DFT results

According to DFT-PBEsol, the band of the antisymmetric C-H stretch of CH3 bonded to Mo (one mode per cell) at the reacting site after the step O-MoCl4* + AlMe3 → O-MoMeCl3* + AlMe2Cl (earlier: MoCl5 binds at O-H and loses Cl as HCl) on OH-terminated α-cristobalite SiO2(101) with 4.9 single Si-OH groups per nm² (1.6 nm² cell) (remark: not checked against measurements; the product may have lower forms) has an I_IR per cell (E ⊥ surface) of 0.0 km/mol.
According to DFT-PBEsol, the band of the wag of NH2 bonded to Si (the lower in wavenumber of 2 such; one mode per cell) at the reacting site after the step N-H* + MoO2Cl2 → N-MoO2Cl* + HCl on NH2/H-terminated Si(100)-(2×1) (one of each per dimer, all NH2 on the same side of the dimer row) (1.2 nm² cell) (remark: not checked against measurements; the product may have lower forms) has an I_IR per cell (E ⊥ surface) of 49 km/mol.